Calculations on RaGeS3 (1 0 -1) [P2_1/c] with r²SCAN+rVV10 (remark: perhaps lowered by a distortion) yield a surface energy of 0.50 J/m².
With r²SCAN+rVV10 with HSE06 band edges, we obtain for rhombohedral Ge4As2Te7 (0001) on cubic GaAs (110), coincidence cell 3 a valence offset (film less substrate) of 0.495 eV.
With r²SCAN+rVV10, we obtain for the tetragonal TaO2 (110)/hexagonal Li3P (0001) interface, coincidence cell 3 a shortest distance across of 1.84 Å and an interface dipole of 2.55 eV.
Calculations on the orthorhombic SiSe2 (010)/cubic Si (100) interface, coincidence cell 2 with r²SCAN+rVV10 yield a shortest distance across of 2.42 Å and an interface dipole of -0.490 eV.
With HSE06 + SOC, we obtain for the interface of In0.3125Ga0.6875As0.1875P0.8125 with GaAs0.9375P0.0625 grown on GaAs(001) an electron barrier from the first layer into the second of -0.138 eV, a hole barrier from the first layer into the second of -0.298 eV, a calculated first layer's gap of 1.79 eV and a calculated second layer's gap of 1.35 eV.
With r²SCAN+rVV10 with HSE06 band edges, we obtain for cubic MgAu (100)/normal spinel MgIn2S4 (100) (remark: this method failed a lab check: a barrier's change between two metals on one substrate) an electron barrier of 0.178 eV and a hole barrier of 2.55 eV.
With r²SCAN+rVV10, we obtain for the tetragonal SrS2 (001)/tetragonal GeO2 (100) interface, coincidence cell 2 a work of separation of 0.916 J/m², a shortest distance across of 2.41 Å and an interface dipole of -1.89 eV.
With r²SCAN+rVV10, we obtain for TiAl(101) on HfO2(101) (tetragonal zirconia structure) (remark: this method failed a lab check: a work of adhesion's change between two substrates) a work of separation of 1.62 J/m², a work of adhesion (at most twice the metal's surface energy) of 1.62 J/m² and a contact angle of 102 degrees.
With r2SCAN, we obtain for NaBaHg6 intermetallic [P-6m2] a formation energy of -0.34 eV per atom.
With r²SCAN+rVV10 with HSE06 band edges, we obtain for face-centered cubic Pt (100)/cubic Y3Al5O12 (100) (remark: this method failed a lab check: a barrier's change between two metals on one substrate) an electron barrier of 2.77 eV and a hole barrier of 3.48 eV.
Calculations on 3C-Ag (100)/orthorhombic KO (010) with r²SCAN+rVV10 with HSE06 band edges (remark: this method failed a lab check: a barrier's change between two metals on one substrate) yield an electron barrier of 2.96 eV and a hole barrier of 1.27 eV.
With r²SCAN+rVV10 with HSE06 band edges, we obtain for Fd-3m MgAl2O4(110) on P-4m2 InGaSb2(100) [zincblende (110)] a valence offset (film less substrate) of -3.63 eV and a conduction offset (film less substrate) of 3.53 eV.
With r²SCAN+rVV10 with HSE06 band edges, we obtain for Fm-3m Pd(111) on C2/m HgCdO2(11-1), fit 2 (remark: this method failed a lab check: a barrier's change between two metals on one substrate) an electron barrier of 0.281 eV and a hole barrier of 1.57 eV.
Calculations on a BiOCl/GaSe heterobilayer with r²SCAN+rVV10 with HSE06 band edges yield an electron barrier from the lower sheet into the upper of -1.32 eV.
With r²SCAN+rVV10 with HSE06 band edges, we obtain for body-centered cubic Ta (110)/orthorhombic BaZnOS (010) (remark: this method failed a lab check: a barrier's change between two metals on one substrate) an electron barrier of 0.464 eV and a hole barrier of 2.91 eV.
With r²SCAN+rVV10, we obtain for the rhombohedral ZrCl2 (0001)/cubic BaSnO3 (100) interface a work of separation of 0.385 J/m², a shortest distance across of 3.03 Å and an interface dipole of -0.659 eV.
With r²SCAN+rVV10, we obtain for the cubic TiN (100)/rhombohedral Bi2GeTe4 (0001) interface a shortest distance across of 3.07 Å and an interface dipole of -1.30 eV.
Calculations on Pm-3m SrZrO3(100) on P4/nmm SnO(001) with r²SCAN+rVV10 with HSE06 band edges yield a valence offset (film less substrate) of -1.90 eV and a conduction offset (film less substrate) of 2.71 eV.
With r²SCAN+rVV10 with HSE06 band edges, we obtain for tetragonal zirconia-type HfO2 (101) with a Co (0001) overlayer an electron barrier of 2.65 eV.
Calculations on P4/nmm Ta2Se(001) on I4/mmm La2O2Te(101) with r²SCAN+rVV10 with HSE06 band edges (remark: this method failed a lab check: a barrier's change between two metals on one substrate) yield an electron barrier of 2.49 eV and a hole barrier of 0.128 eV.
Calculations on monoclinic AlNbO4 with r2SCAN yield a density of 4.33 g/cm³, an energy above competing phases of -27 meV/atom and a cohesive energy of 6.66 eV/atom.
With r²SCAN+rVV10, we obtain for the Ag (110)/ML GaTe junction a unrelaxed work of separation of 0.627 J/m², a spacing of 2.61 Å, a work function of the contact of 4.13 eV and a change of vacuum level on adding the sheet of -0.208 eV.
With r²SCAN+rVV10 with HSE06 band edges, we obtain for cubic TiCoSb (100) on tetragonal CaHCl (001) a valence offset (film less substrate) of 2.85 eV and a conduction offset (film less substrate) of -0.677 eV.
Calculations on YCoSi2 (yttrium cobalt silicide) [Cmcm] with r2SCAN yield a volume of 16.1 Å³ per atom.